Calculated properties

We ran DFT (PBEsol) on manganese dihydride in Fm-3m, #225 and found that its bulk modulus is 140 GPa.

When TiCoGa2 in Cmcm, #63 is calculated with PET-OMat-S (machine-learned potential), the bulk modulus is 130 GPa.

We ran PET-OMAD-S (machine-learned potential) on Pb2Sn2STe3 in P4/mmm, #123 and found that its bulk modulus is 44 GPa.

We ran SevenNet-l3i5 (machine-learned potential) on FeCoMnNi in P2/m, #10 (remark: not the ground state) and found that its bulk modulus is 170 GPa.

When PdNi12Ag3 in P4/mmm, #123 is calculated with EAM (force field), the bulk modulus is 126 GPa.

When Ti5Co in P4/mmm is calculated with PET-OMat-S (machine-learned potential), the bulk modulus is 116 GPa.

When CuCd2AlTe4 in I-42m, #121 is calculated with DFT (r2SCAN), the bulk modulus is 47 GPa.

When MoAs in Cmcm (on the lattice of NbAs) is calculated with SevenNet-0 (machine-learned potential), the bulk modulus is 97 GPa.